Simulation summary

With PET-OMAD-S (machine-learned potential), we obtain for tetragonal Cu1 Rh1 Ti1 W1 [#99] (remark: without LO-TO splitting) a maximum zone-center phonon frequency (no LO-TO splitting) of 272 cm⁻¹.

Calculations on trigonal Mg1 O2 Zn1 [#156] with DFT (PBEsol) (remark: without LO-TO splitting) yield a maximum zone-center phonon frequency (no LO-TO splitting) of 536 cm⁻¹.

With PET-MAD-S 1.6 (machine-learned potential), we obtain for TiWRuC [P-6m2] (remark: without LO-TO splitting) a maximum zone-center phonon frequency (no LO-TO splitting) of 667 cm⁻¹.

Calculations on fluorite-type PtSn2 with PET-OMAD-S (machine-learned potential) (remark: without LO-TO splitting) yield a maximum zone-center phonon frequency (no LO-TO splitting) of 142 cm⁻¹.